compound	system	theory	remark	result
a-In–Ga–Zn–O with cation ratio In:Ga:Zn = 3:2:1	O atom (neighbours In at 2.06 Å (which has 5 O), In at 2.09 Å (5 O), In at 2.10 Å (6 O); 2.58 Å from the defect) at an O vacancy holding one H (charge -1; as H on metal; the missing O was bonded to 3 In; nearest metals In at 1.9 Å, In at 2.0 Å, In at 2.4 Å, In at 3.0 Å and Ga at 3.5 Å)	DFT (r2SCAN)	such values missed their lab check; a learned potential made the glass; metals trap two of the electrons, and in HSE06 such forms are almost never as stable as charge +1; the sign means little, as η is near 1	quadrupole coupling C_Q of ¹⁷O -3.59 MHz; field-gradient asymmetry η 0.84
α-cristobalite SiO2(101) surface with 4.9 single silanol groups/nm²	reaction In-O-H* + TiCl4 → In-O-TiCl3* + HCl (next cycle's ligand exchange; following O-H* + InMe3 → O-InMe2* + CH4 and then O-InMe2* + H2O → O-InMe(OH)* + CH4 and then O-InMe(OH)* + H2O → O-In(OH)2* + CH4; the grafted In is bonded to one O and one OH of the surface), cell area 1.63 nm²	rev-vdW-DF2//r2SCAN+rVV10	not checked against measurements; other bonds change too; the starting surface has a lower form	reaction energy (from the separated reactants to the separated products) -0.38 eV; reaction energy (from the separated reactants to the adsorbed products, before desorption) -0.68 eV; desorption energy of the gaseous product 0.30 eV